DFT results

MgCd2SSe2 (space group Cmc2_1, no. 36)
functional: PET-OMat-S+D3(BJ) (machine-learned potential)
K0: 53 GPa

TaPt6Al (space group P4/mmm, no. 123)
functional: EAM (force field)
K0: 221 GPa

Bi3AlSe6 (space group R3m, no. 160)
functional: GFN1-xTB (tight binding)
K0: 43 GPa

Co2In2Ge (space group P-3m1, no. 164)
functional: HSE06
K0: 132 GPa

ScPt2Zn3 (space group P6/mmm, no. 191)
functional: PET-MAD-S 1.6 (machine-learned potential)
K0: 133 GPa

BaLa2ZrO6 (space group R3, no. 146)
functional: r2SCAN
K0: 105 GPa

MgZn3Si4As8 (space group P1)
functional: PBEsol
K0: 71 GPa

LuWO4 (space group Cmmm, no. 65)
functional: r2SCAN
K0: 207 GPa

TiMoRuPt (space group Pmmm)
functional: PET-MAD-S 1.6 (machine-learned potential)
K0: 232 GPa

CsBi2F7 (space group Cmmm)
functional: PBEsol
K0: 50 GPa

In7PAs6 (space group R3m, no. 160)
functional: SevenNet-0+D3(BJ) (machine-learned potential)
K0: 52 GPa

Ge3Si4C7 (space group R3m, no. 160)
functional: MACE-MPA-0 (machine-learned potential)
K0: 190 GPa

LuAl2N3 (space group Imm2, no. 44)
functional: PBEsol
K0: 169 GPa

Ti2PtAu (space group P4/mmm)
functional: MACE-MPA-0 (machine-learned potential)
K0: 166 GPa

LiZrIrPb (space group F-43m, no. 216)
functional: HSE06
K0: 145 GPa

Nb2H (space group C222, no. 21)
functional: HSE06
K0: 193 GPa

CuIn3Sb2S2 (space group P-4m2)
functional: SevenNet-l3i5 (machine-learned potential)
K0: 50 GPa

Cs2AgBr (space group P4/mmm, no. 123)
functional: PBEsol
K0: 13 GPa

La2ZnO2 (space group I4/mmm, no. 139)
functional: r2SCAN
K0: 56 GPa

HfZr3N (space group Pm-3m, no. 221)
functional: PET-OMAD-S (machine-learned potential)
K0: 133 GPa

TaTi3C2N2 (space group P4/mmm, no. 123)
functional: SevenNet-0 (machine-learned potential)
K0: 270 GPa

Zr2CSi (space group Pmn2_1, no. 31)
functional: PET-OMat-S (machine-learned potential)
remark: doubtful: it relaxed to a cell whose proportions differ from the given one's by over 8%
K0: 107 GPa

Co4As3PSeS3 (space group R3, no. 146)
functional: PBEsol
K0: 160 GPa

Ni5Pb (space group Cmmm, no. 65)
functional: PBEsol
K0: 183 GPa